Compound & Space group & Functional & Formation energy [eV/atom] \\
\hline
rhombohedral As1 Ba2 Br1 & R-3m, No. 166 & DFT-r2SCAN & -1.95 \\
tetragonal Au1 Ca1 Li3 & I4mm, No. 107 & SOGGA & -0.26 \\
rhombohedral Ag1 O2 Tl1 & R-3m, No. 166 & DFT (LDA) & -0.67 \\
C16H8O3 & P212121 & r2SCAN+D3(BJ) & -0.11 \\
PbHgZnSe3 & P3m1 & AM05 & -0.37 \\
rhombohedral Br3 Li3 Mo1 O3 & R3, No. 146 & DFT-PBEsol & -1.65 \\
RuPd3Ir2Si3 & Amm2 & BEEF-vdW & -0.48 \\
rhombohedral Be2 Hg1 Se5 Zn2 & R3m, No. 160 & SevenNet-l3i5 (machine-learned potential) & -0.58 \\